At the rVV10 level, LaBrI2 (#63) (+1.5% biaxial strain in the (010) plane) (remark: without LO-TO splitting) shows a highest-frequency Γ mode without LO–TO splitting of 152 cm⁻¹.